| compound | symmetry | case | theory | computed direct–fundamental bandgap difference ΔEg with spin-orbit coupling (SOC) [eV] |
|---|---|---|---|---|
| RbH₂IBr₂ | Cm | gap: HSE06, wavelength: 589, thickness: 500 | HSE06 (with PBE's spin-orbit coupling added) | 0.00 |